Calculated properties

PET-OMat-S (machine-learned potential) gives In₂AuSn₂ in P3m1, trigonal a V/N of 27 Å³ per atom.